Computed values

When pseudomorphic Au/Zn(0001) is calculated with r²SCAN+rVV10, the misfit strain ε_m of the film, referenced to its own fcc (111) (tensile positive) is -10.5 %.